DFT results

Calculations on missing O atom near the interface of amorphous Al2O3 with amorphous InGaZn4O7 (at a depth of 6.4 Å in amorphous InGaZn4O7 from interface 1) with TASK (remark: one site in one model; shallow levels aren't counted; a lower structure may be missing) yield a stable charge with the Fermi level at the VBM of amorphous InGaZn4O7 of 2 e and a stable charge with the Fermi level at the CBM of amorphous InGaZn4O7 of 0.00 e. Calculations on Ga substituting for Hf near the a-HfO2/a-InGaZn4O7 interface (6.1 Å from interface 1 in a-HfO2, coordinated by 7 O) with HISS (remark: one site in one model; shallow levels aren't counted; includes a wider rearrangement of the stack) yield a stable charge with the Fermi level at the VBM of amorphous InGaZn4O7 of 1 e and a stable charge with the Fermi level at the CBM of amorphous InGaZn4O7 of -1 e.